First-principles data

A neutral Cd vacancy (site 4 of 6) in Cd3SSe2 (Cm) (36-atom cell, from the pure elements) was studied in vdW-DF (remark: doubtful: it includes the strain energy of another functional's geometry), where its E<sub>form</sub> equals 2.74 eV.

Within SevenNet-l3i5+D3(BJ) (machine-learned potential), a neutral N vacancy in wurtzite AlN (P63mc) (36-atom cell, Al-rich) is found to have an E<sub>form</sub> of 3.41 eV.

Within PBEsol+D3(BJ), a neutral selenium-on-sulfur antisite (SeS) (site 2 of 4) in Be<sub>2</sub>Zn<sub>3</sub>S<sub>4</sub>Se (R3m) (vs. pure elements, 40 atoms/cell) (remark: doubtful: it includes the strain energy of another functional's geometry) is found to have an E<sub>form</sub> of 0.68 eV.

A neutral lanthanum vacancy (VLa) in CaCu5-type LaNi<sub>5</sub> (P6/mmm) (La-rich case, periodic cell with 36 atoms) was studied in PW91 (remark: doubtful: it includes the strain energy of another functional's geometry), where its E<sub>form</sub> equals 3.97 eV.

A neutral scandium-on-indium antisite (ScIn) in YScInN<sub>3</sub> (P3m1) (vs. pure elements, 24 atoms/cell) was studied in LDA (remark: doubtful: it includes the strain energy of another functional's geometry), where its E<sub>form</sub> equals -4.11 eV.

A neutral titanium-on-tantalum antisite (TiTa) in TiTaC<sub>2</sub> (R-3m) (vs. pure elements, 28 atoms/cell) was studied in PET-OMAD-S (machine-learned potential), where its E<sub>form</sub> equals -0.49 eV.

A neutral arsenic-on-indium antisite (AsIn) in Pt<sub>5</sub>InAs (P4/mmm) (vs. pure elements, 28 atoms/cell) was studied in MACE-MPA-0 (machine-learned potential), where its E<sub>form</sub> equals 1.54 eV.

Within PBE+D3(BJ), a neutral aluminum vacancy (VAl) (site 1 of 5) in InAl<sub>5</sub>P<sub>6</sub> (P3m1) (vs. pure elements, 48 atoms/cell) (remark: doubtful: it includes the strain energy of another functional's geometry) is found to have an E<sub>form</sub> of 4.63 eV.

Within LDA, a neutral Cu vacancy (site 2 of 2) in Cu2InAlSe4 (I-4) (32-atom cell, from the pure elements) (remark: doubtful: it includes the strain energy of another functional's geometry) is found to have an E<sub>form</sub> of 0.72 eV.

A neutral In vacancy (site 5 of 6) in In2PAs (Cm) (24-atom cell, from the pure elements) was studied in GGA-PBE (remark: doubtful), where its E<sub>form</sub> equals 3.50 eV.

Within PBE+D3(BJ), a neutral sulfur vacancy (VS) in Sb<sub>2</sub>SSeI<sub>2</sub> (Pmn2<sub>1</sub>) (vs. pure elements, 24 atoms/cell) is found to have an E<sub>form</sub> of 1.58 eV.

A neutral cadmium-on-platinum antisite (CdPt) in CdPtF<sub>6</sub> (R-3) (vs. pure elements, 32 atoms/cell) was studied in LDA (remark: doubtful: it includes the strain energy of another functional's geometry), where its E<sub>form</sub> equals 0.67 eV.

A neutral cobalt-on-iron antisite (CoFe) (next to 2 Co and 10 Ni) in Fe<sub>3</sub>CoNi<sub>8</sub> (Cmmm) (vs. pure elements, 24 atoms/cell) was studied in GGA-PBE, where its E<sub>form</sub> equals 0.45 eV.

Within PET-OMat-S (machine-learned potential), a neutral aluminum vacancy (VAl) (10-fold site) in Ca<sub>2</sub>Al<sub>3</sub>As<sub>3</sub> (P4mm) (vs. pure elements, 32 atoms/cell) is found to have an E<sub>form</sub> of 0.04 eV.

A neutral selenium vacancy (VSe) (site 2 of 3) in NbMoSe<sub>3</sub>Te (P3m1) (biaxially strained by +0.8% in the (0001) plane (ordered-cell indices), supercell of 24 atoms, chemical potentials of the pure elements) was studied in LDA (remark: doubtful: it includes the strain energy of another functional's geometry), where its E<sub>form</sub> equals 2.67 eV.

Within PBE+D3(BJ), a neutral sulfur vacancy (VS) (site 5 of 6) in W<sub>5</sub>S<sub>6</sub>Se<sub>4</sub> (Cm) (vs. pure elements, 30 atoms/cell) is found to have an E<sub>form</sub> of 3.50 eV.

Within MACE-MPA-0 (machine-learned potential), a neutral germanium vacancy (VGe) in W<sub>2</sub>Si<sub>3</sub>Ge (Amm2) (vs. pure elements, 36 atoms/cell) is found to have an E<sub>form</sub> of 1.24 eV.

Within LAK, a neutral silver vacancy (VAg) (next to 8 Ag and 5 Cu) in Ag<sub>2</sub>Cu<sub>2</sub>Al (I4mm) (vs. pure elements, 25 atoms/cell) (remark: doubtful: it includes the strain energy of another functional's geometry) is found to have an E<sub>form</sub> of 0.38 eV.

Within LDA, a neutral lanthanum vacancy (VLa) (site 1 of 3) in La<sub>4</sub>Se<sub>3</sub>O<sub>4</sub> (Amm2) (vs. pure elements, 33 atoms/cell) (remark: doubtful: it includes the strain energy of another functional's geometry) is found to have an E<sub>form</sub> of 10.33 eV.

Within GGA-PBE, a neutral oxygen interstitial (O<sub>i</sub>) in Rh (vs. pure elements, 27 atoms/cell) is found to have an E<sub>form</sub> of 1.80 eV.

Within MACE-MPA-0 (machine-learned potential), a neutral Zr vacancy in cubic BaZrO3 (Pm-3m) (40-atom cell, from the pure elements) is found to have an E<sub>form</sub> of 15.73 eV.

A neutral niobium vacancy (VNb) in TaNbAl<sub>6</sub> (Cmmm) (biaxial ε<sub>∥</sub> = -0.75% on (010) ≡ {001}_tet, 32 atoms/cell, μ<sub>i</sub> from the pure elements) was studied in r²SCAN+SOC (remark: doubtful: it includes the strain energy of another functional's geometry), where its E<sub>form</sub> equals 2.76 eV.

Within optB88-vdW, neutral interstitial hydrogen (H<sub>i</sub>) in LuH<sub>2</sub> (I4/mmm) (-2% biaxial (001) strain, 24-atom supercell, H-rich conditions) (remark: doubtful: it includes the strain energy of another functional's geometry) is found to have an E<sub>form</sub> of -0.24 eV.

Within PBE+D3, a neutral sodium-on-lithium antisite (NaLi) in LiNaAg<sub>2</sub>O<sub>2</sub> (C2/c) (vs. pure elements, 24 atoms/cell) (remark: doubtful: it includes the strain energy of another functional's geometry) is found to have an E<sub>form</sub> of 0.56 eV.

A neutral carbon vacancy (VC) in TiNb<sub>3</sub>C<sub>2</sub>N<sub>2</sub> (P-6m2) (vs. pure elements, 32 atoms/cell) was studied in r²SCAN, where its E<sub>form</sub> equals 1.14 eV.

A neutral tin-on-silicon antisite (SnSi) in SnSiO<sub>4</sub> (Cmmm) (biaxial ε<sub>∥</sub> = +0.8% on (001) ≡ {001}_tet, 24 atoms/cell, μ<sub>i</sub> from the pure elements) was studied in PBE+D3(BJ) (remark: doubtful: it includes the strain energy of another functional's geometry), where its E<sub>form</sub> equals 2.96 eV.

Within r²SCAN+D3(BJ), a neutral tellurium-on-selenium antisite (TeSe) (site 2 of 3) in Sb<sub>4</sub>Se<sub>3</sub>Te<sub>3</sub> (P1) (vs. pure elements, 30 atoms/cell) is found to have an E<sub>form</sub> of 0.17 eV.

Within LAK, a neutral titanium-on-zirconium antisite (TiZr) in ZrTiC<sub>2</sub> (R-3m) (vs. pure elements, 28 atoms/cell) (remark: doubtful: it includes the strain energy of another functional's geometry) is found to have an E<sub>form</sub> of 0.04 eV.

Within PBE+D3(BJ), a neutral indium vacancy (VIn) (site 3 of 4) in In<sub>4</sub>GaAlN<sub>6</sub> (P3m1) (vs. pure elements, 36 atoms/cell) (remark: doubtful: it includes the strain energy of another functional's geometry) is found to have an E<sub>form</sub> of 6.28 eV.

A neutral molybdenum vacancy (VMo) (next to 6 S) in MoSTe (P-3m1) (vs. pure elements, 36 atoms/cell) was studied in PBE+D3(BJ), where its E<sub>form</sub> equals 5.92 eV.

Within PET-OMAD-S (machine-learned potential), a neutral boron-on-aluminum antisite (BAl) in AlBSb<sub>2</sub> (R3m) (vs. pure elements, 28 atoms/cell) is found to have an E<sub>form</sub> of 0.80 eV.

A neutral platinum-on-silicon antisite (PtSi) in Pt<sub>4</sub>SiGe (Cmmm) (vs. pure elements, 24 atoms/cell) was studied in r²SCAN (remark: doubtful: it includes the strain energy of another functional's geometry), where its E<sub>form</sub> equals 3.02 eV.